Relaxed structures from a DFT study of an O vacancy near the interface of Al2O3 on Si(001)

They can include metastable forms and reference structures, such as a clean host or a free molecule. Learned potentials proposed many of the starting structures, and made any amorphous part.

A periodic cell (Al108H8O185Si208), relaxed in HSE06:
509
Lattice="10.8885 10.8885 0 -10.8885 10.8885 0 0.0498 0.3116 31.9149" pbc="T T T"
O 3.923 7.134 0.005
O 1.395 4.229 0.086
O -6.888 7.098 0.13
O 1.414 15.111 0.117
Si -2.545 2.58 0.539
Si 0.204 5.304 0.543
Si -5.807 5.937 0.547
Si 5.004 5.987 0.489
Si 2.83 8.294 0.491
Si -4.898 10.432 0.497
Si 5.948 10.446 0.492
Si -2.485 13.44 0.523
Si 0.207 16.179 0.545
Si -0.219 0.461 0.681
Si 2.519 3.188 0.725
Si -7.881 8.257 0.729
Si -3.168 8.781 0.672
Si 7.683 8.794 0.651
Si -0.156 11.344 0.751
Si 2.523 14.07 0.774
Si 1.338 6.986 1.807
Si 6.713 7.008 1.814
Si -4.023 12.238 1.821
Si 6.833 12.24 1.835
Si 1.346 17.858 1.813
Si -1.372 4.179 1.871
Si -4.117 6.995 1.858
Si -1.416 9.726 1.912
Si 4.145 9.68 1.859
Si 9.454 9.72 1.882
Si -1.367 15.065 1.876
Si 1.392 1.556 1.984
Si 4.064 4.381 1.965
Si -6.603 9.684 1.998
Si 4.083 15.251 2.002
Si 1.378 12.489 2.073
Si -5.394 13.753 3.123
Si -2.755 16.502 3.136
Si -2.721 5.604 3.174
Si 0 8.33 3.192
Si -8.072 11.049 3.24
Si 2.803 11.048 3.246
Si 5.493 13.741 3.161
Si -0.003 19.22 3.171
Si -0.038 2.873 3.325
Si 2.667 5.682 3.307
Si 5.413 8.308 3.297
Si 8.166 11.044 3.346
Si 2.676 16.569 3.323
Si -5.377 8.288 3.387
Si -2.713 11.051 3.363
Si -0.058 13.798 3.379
Si -4.07 15.123 4.535
Si -1.382 17.86 4.539
Si -4.061 4.228 4.554
Si 1.341 4.266 4.636
Si -1.361 6.966 4.569
Si -9.501 9.684 4.551
Si 1.387 9.683 4.566
Si -6.754 12.45 4.58
Si 4.133 12.433 4.598
Si -1.363 1.516 4.686
Si -6.813 6.978 4.684
Si 4.059 6.983 4.666
Si -4.035 9.663 4.713
Si 6.796 9.657 4.653
Si -1.368 12.412 4.712
Si 1.349 15.172 4.666
Si 5.458 5.583 5.937
Si 0.041 0.14 5.959
Si -2.724 2.907 5.991
Si 2.743 2.893 5.952
Si -5.423 5.576 5.955
Si -0.008 5.627 5.981
Si -2.669 8.3 6.018
Si 8.181 8.302 5.973
Si -8.171 8.356 5.989
Si 2.716 8.351 5.996
Si 0.042 11.031 5.974
Si -5.428 11.073 5.987
Si 5.46 11.062 5.991
Si -2.74 13.807 5.993
Si 2.741 13.775 5.963
Si -0.022 16.537 5.977
Si 1.39 1.514 7.32
Si 4.104 4.245 7.313
Si -1.353 4.258 7.346
Si -4.065 6.936 7.336
Si 6.817 6.938 7.323
Si 1.37 6.978 7.348
Si -6.8 9.707 7.34
Si -1.305 9.68 7.345
Si 4.088 9.7 7.346
Si 9.561 9.678 7.313
Si 1.39 12.402 7.333
Si 4.107 15.125 7.322
Si -1.358 15.156 7.341
Si 1.364 17.877 7.342
Si -4.072 12.428 7.359
Si 6.823 12.42 7.355
Si 0.017 2.874 8.685
Si -2.702 5.606 8.717
Si 2.757 5.604 8.682
Si -5.426 8.325 8.682
Si 0.033 8.34 8.719
Si 5.463 8.32 8.684
Si -8.157 11.049 8.707
Si 2.733 11.046 8.714
Si 8.215 11.045 8.685
Si -2.676 11.052 8.688
Si -5.442 13.793 8.698
Si 0.011 13.769 8.684
Si 5.454 13.785 8.699
Si -2.707 16.5 8.712
Si 2.751 16.495 8.675
Si 0.018 19.236 8.703
Si 1.388 4.239 10.029
Si -4.038 9.679 10.034
Si 6.852 9.677 10.034
Si -6.789 12.414 10.036
Si 4.103 12.411 10.039
Si 1.386 15.131 10.026
Si -1.343 17.885 10.048
Si -1.331 1.514 10.081
Si -4.06 4.24 10.064
Si -6.772 6.953 10.056
Si -1.341 6.993 10.054
Si 4.12 6.952 10.063
Si -9.518 9.692 10.083
Si 1.379 9.688 10.094
Si -1.334 12.408 10.082
Si -4.062 15.132 10.061
Si -2.725 2.869 11.434
Si 2.729 2.859 11.391
Si -5.37 5.625 11.437
Si 0.033 5.624 11.367
Si 5.52 5.623 11.441
Si -8.145 8.307 11.411
Si -2.692 8.334 11.441
Si 2.75 8.306 11.419
Si 8.198 8.333 11.441
Si -5.382 11.078 11.359
Si 5.509 11.076 11.362
Si -2.727 13.761 11.433
Si 2.729 13.751 11.387
Si 0.03 16.516 11.364
Si 0.016 0.152 11.476
Si 0.015 11.042 11.473
Si -1.358 4.299 12.7
Si -6.717 9.695 12.665
Si 4.175 9.695 12.67
Si -6.738 15.075 12.691
Si 4.149 15.079 12.691
Si -1.36 15.19 12.699
Si 1.394 1.525 12.815
Si 1.372 6.943 12.777
Si -1.377 9.693 12.849
Si 9.513 9.691 12.85
Si -4.07 12.384 12.827
Si 1.393 12.418 12.809
Si 6.819 12.384 12.83
Si 1.371 17.832 12.777
Si -3.999 6.974 12.851
Si -3.996 17.86 12.852
Si 2.813 5.527 14.006
Si 2.814 16.419 14.009
Si -0.057 2.951 14.055
Si -5.373 8.432 14.102
Si 5.519 8.43 14.101
Si -8.034 10.995 14.064
Si 2.851 11.003 14.059
Si -0.058 13.841 14.053
Si -2.616 5.58 14.221
Si -0.016 8.286 14.163
Si -5.447 13.762 14.166
Si 5.441 13.767 14.166
Si -2.618 16.466 14.225
Si -0.017 19.172 14.165
Si -2.748 11.048 14.269
Si 8.143 11.048 14.269
Si -6.741 6.975 15.263
Si 4.149 6.971 15.256
Si 1.438 4.192 15.358
Si -9.448 9.669 15.364
Si 1.44 9.676 15.36
Si 1.435 15.082 15.358
Si -1.395 1.662 15.514
Si -1.396 12.551 15.511
Si -4.057 15.087 15.527
Si 6.834 15.093 15.527
Si -6.785 12.367 15.558
Si 4.095 12.375 15.554
Si -1.289 6.947 15.678
Si -4.12 9.692 15.711
Si 6.768 9.692 15.706
Si -1.29 17.832 15.681
Si 0.461 0.606 16.397
Si 0.456 11.493 16.402
Si -5.186 5.916 16.641
Si 5.694 5.908 16.639
Si 2.676 8.138 16.613
Si -8.733 13.174 16.56
Si 2.145 13.175 16.563
Si 2.67 19.021 16.627
Si 0.522 5.808 16.757
Si 0.516 16.687 16.765
Si -2.903 8.114 17.027
Si -2.931 13.619 17.04
Si 7.956 13.622 17.039
Si -2.914 18.997 17.021
O 1.568 7.026 17.139
Si -5.281 11.327 17.098
Si 5.6 11.328 17.08
O 1.566 17.902 17.16
O -4.028 6.922 17.279
O -4.039 17.808 17.266
O -3.906 12.27 17.511
O 6.97 12.277 17.499
H 0.149 0.316 17.825
H 4.919 5.356 17.767
O -7.301 8.712 17.808
O 3.594 8.708 17.797
H 0.144 11.212 17.833
H 4.924 16.252 17.765
O 2.185 2.357 18.222
O 0.453 5.05 18.207
O 2.156 13.241 18.227
O 0.439 15.919 18.211
O -2.35 8.767 18.39
O 8.515 8.751 18.393
O -2.6 3.345 18.47
O -2.595 14.243 18.464
O -5.673 11.262 18.732
O 5.205 11.265 18.713
Al 1.064 3.625 19.25
O -9.402 10.036 19.29
O 1.501 10.028 19.292
Al -9.258 11.742 19.287
Al 1.625 11.735 19.303
Al 1.072 14.503 19.268
Al -3.837 11.773 19.415
Al 7.034 11.775 19.397
Al -7.139 8.264 19.464
Al 3.739 8.254 19.453
O 2.499 4.656 19.626
O -5.438 7.614 19.608
O 5.438 7.599 19.615
O -2.081 11.5 19.632
O 8.791 11.487 19.598
O 2.513 15.555 19.593
O 0.358 2.045 19.687
Al 1.174 16.933 19.741
Al 1.163 6.042 19.763
O 0.374 12.924 19.756
O -5.479 15.581 19.832
O 5.429 15.593 19.819
O -2.95 5.606 19.869
Al -2.213 9.63 19.944
Al 8.645 9.633 19.932
O -2.968 16.5 19.859
Al -4.61 6.154 20.036
O 2.255 7.465 19.998
O 2.257 18.363 20
Al -3.244 3.768 20.148
O -0.186 7.207 20.113
Al -3.232 14.657 20.142
Al -4.632 17.028 20.059
O -0.192 18.086 20.083
O -3.955 10.156 20.305
O 6.905 10.168 20.306
O -4.29 13.184 20.313
O 6.592 13.175 20.311
Al 0.872 8.78 20.371
Al -6.41 11.094 20.424
Al 4.461 11.087 20.397
Al 0.862 19.663 20.353
O -7.963 11.932 20.499
O 2.924 11.936 20.501
Al -1.044 1.583 20.625
Al 3.911 4.413 20.596
O 0.262 4.67 20.566
Al 3.92 15.316 20.571
O 0.304 15.565 20.582
Al -1.748 6.618 20.723
O -6.574 9.399 20.704
O 4.296 9.396 20.683
Al -1.037 12.467 20.688
Al -1.773 17.538 20.686
O -0.691 9.65 20.832
O -0.721 20.494 20.812
Al -4.828 8.709 20.974
Al 6.031 8.714 20.968
O -2.78 8.104 21.091
O -2.816 19.001 21.084
O -1.813 3.107 21.162
O -1.804 14.018 21.156
O -6.737 13.905 21.644
O 4.167 13.924 21.61
O -4.753 6.616 21.784
O 6.121 6.601 21.802
O -5.608 11.606 21.927
O 5.216 11.617 21.921
O -0.261 0.907 22.033
O 3.428 5.483 22.025
O 3.432 16.382 22.007
Al -0.436 4.405 22.145
O 1.398 9.181 22.123
Al -8.067 12.781 22.052
Al 2.893 12.762 22.075
Al -5.006 13.376 22.068
Al 5.864 13.378 22.058
O -3.935 14.94 22.059
O 6.944 14.929 22.051
Al -0.453 15.388 22.136
O 1.383 20.075 22.115
O -1.792 5.659 22.239
O -0.299 11.819 22.156
O -1.8 16.608 22.22
O 1.539 3.102 22.372
O 1.603 13.996 22.378
Al -0.234 20.903 22.517
Al -0.214 10.008 22.564
Al -6.206 6.464 22.746
O -4.604 9.139 22.744
O 6.212 9.127 22.736
Al 4.67 6.461 22.769
Al -2.654 8.438 22.906
Al 8.202 8.438 22.894
Al -4.151 10.928 22.93
Al 6.647 10.919 22.924
O 7.352 12.547 22.917
O -3.478 12.558 22.905
Al -2.554 3.096 22.968
Al 2.192 4.622 22.981
O 0.735 5.571 23.05
Al -2.526 14.013 22.961
Al 2.197 15.542 22.981
O 0.745 16.513 23.046
Al -3.641 5.557 23.092
Al -3.651 16.456 23.111
O -6.873 7.969 23.242
O -0.871 8.251 23.168
O -0.892 19.188 23.202
O 3.984 7.954 23.28
O -2.444 10.215 23.277
O 8.334 10.209 23.259
O -8.706 11.759 23.318
O 2.189 11.782 23.341
O -0.809 3.135 23.439
Al 2.412 8.728 23.441
Al -8.439 8.756 23.403
O -0.77 14.123 23.409
Al 0.435 1.772 23.51
Al 0.529 12.818 23.452
Al 0.03 6.95 23.946
O -3.218 7.123 23.954
O -5.56 13.611 23.967
O 5.245 13.59 23.956
O -5.385 16.447 23.999
O 5.506 16.437 23.969
Al 0.029 17.877 23.966
O -3.23 18.03 23.963
O -0.14 21.702 24.235
O -2.927 4.322 24.309
Al -5.88 9.177 24.267
Al 4.96 9.155 24.302
O 0.025 10.627 24.343
O -2.895 15.228 24.31
O 3.009 4.119 24.44
O -5.12 10.818 24.497
O 5.681 10.808 24.494
O 2.99 15.04 24.458
O 1.476 7.776 24.597
O 1.488 18.724 24.576
O -7.66 9.751 24.704
Al -6.114 15.076 24.707
Al 4.763 15.083 24.695
O 3.137 9.704 24.777
Al 9.138 10.464 24.829
Al -1.643 10.425 24.883
Al -8.708 11.315 25.074
Al 1.985 11.265 25.116
Al -5.77 12.303 25.084
Al 5.001 12.284 25.082
O 1.075 2.029 25.288
O -0.615 6.099 25.344
O 1.002 12.969 25.259
O -0.591 16.994 25.371
Al -2.011 5.037 25.591
Al -3.487 7.654 25.639
O -5.171 8.273 25.63
Al -1.969 15.89 25.622
Al 7.415 7.656 25.656
O 5.721 8.274 25.658
O -2.337 9.006 25.671
O 8.566 9.028 25.694
O -7.404 12.442 25.669
O 3.376 12.413 25.685
Al 2.362 3.114 25.843
Al 2.332 13.992 25.846
Al 2.026 8.433 26.216
O -2.34 11.464 26.151
O 8.558 11.477 26.171
Al 2.023 19.319 26.2
O -9.421 10.216 26.432
O -3.12 16.958 26.442
O -3.132 6.089 26.456
O 5.876 12.895 26.515
O -6.365 15.212 26.483
O 4.562 15.261 26.468
O 1.881 4.849 26.608
O 1.496 10.168 26.641
O -4.984 12.902 26.563
O 1.882 15.761 26.629
O 3.492 18.322 26.745
O -1.006 4.197 26.806
O 3.49 7.413 26.783
O -0.968 15.032 26.842
Al 0.303 5.695 26.889
Al 0.308 16.622 26.935
Al 3.435 5.681 27.063
Al 7.35 12.244 27.147
Al 3.444 16.592 27.05
O 0.799 7.454 27.157
Al -3.504 12.242 27.161
O 0.819 18.406 27.179
Al 8.247 9.74 27.349
Al -2.683 9.753 27.315
Al -5.672 8.116 27.413
Al 5.215 8.093 27.435
O -3.649 8.282 27.646
O 7.278 8.262 27.666
Al -10.461 10.853 27.735
O -8.109 13.735 27.708
Al -6.13 13.734 27.684
O 2.838 13.792 27.72
Al 4.802 13.798 27.657
O -1.02 9.7 27.88
O -0.931 20.602 27.936
Al -1.219 2.963 27.994
Al -1.108 13.736 28.02
Al -3.263 6.597 28.177
Al 0.58 10.594 28.151
O -3.848 10.877 28.19
O 7.078 10.874 28.199
O -2.841 13.474 28.176
O 7.957 13.524 28.154
Al -3.237 17.45 28.165
O -0.266 1.512 28.328
O 5.69 6.516 28.259
O -5.203 6.557 28.275
Al -0.28 8.152 28.363
O -6.197 9.418 28.378
O 4.733 9.404 28.412
O -0.157 12.268 28.496
O -1.431 17.761 28.531
Al -0.233 19.011 28.479
O -1.457 6.93 28.613
O 0.512 5.216 28.669
O 0.543 16.151 28.694
Al 1.919 4.182 28.77
O 3.353 5.238 28.831
O -6.439 12.233 28.788
O 4.571 12.309 28.771
Al 1.948 15.126 28.775
O 3.359 16.201 28.829
O -9.086 10.944 28.939
Al -8.167 12.423 28.949
O -5.227 14.64 28.946
O 5.641 14.713 28.947
Al 2.855 12.537 29.011
Al -5.421 10.741 29.118
Al 5.489 10.764 29.105
O 2.113 11.022 29.183
O -2.897 5.22 29.282
O -2.888 16.08 29.282
Al 5.039 5.365 29.405
O 0.716 9.078 29.429
Al 5.025 16.315 29.429
Al -3.534 14.482 29.498
Al 7.311 14.526 29.517
Al -1.059 5.411 29.62
Al -1.042 16.263 29.609
O -0.989 3.505 29.68
O -0.898 14.366 29.675
O 1.656 2.711 29.847
O 1.738 13.681 29.88
O 0.551 19.493 29.884
Al -0.016 2.082 30.162
Al 0.099 12.963 30.222
Al -9.498 9.955 30.383
Al 1.697 9.941 30.558
O -5.176 10.895 30.84
O 5.662 10.914 30.836
O -10.493 11.346 31.039
O -5.407 16.466 31.035
O -0.548 6.066 31.146
O -3.303 14.015 31.126
O 7.524 14.047 31.142
O 5.519 16.47 31.054
H -2.684 8.706 31.212
H 8.153 8.735 31.182
O 0.613 11.32 31.191
O -0.603 16.873 31.171
O -8.296 9.622 31.522
H -7.526 13.749 31.556
H 3.363 13.684 31.637
O -1.119 2 31.89
O -1.05 12.843 31.876
